crystal, system, method, remark, axial ⁹¹Zr hyperfine coupling b (A∥ = a + 2b) [MHz]
monoclinic zirconium dioxide, "Cl_O-Sr_Zr associate, charge -2, spin 1/2, on the O site with 3 Zr at a mean 2.09 Å, about C1 symmetry, nucleus: Zr with 7 O at 2.06 to 2.30 Å, 3.09 Å from the atom with the most spin", PBEsol on HSE06 geometries, "hardly checked against measurements for such a metal; the orbital term is left out, and may be large; the isotropic part lacks core polarization", -7.38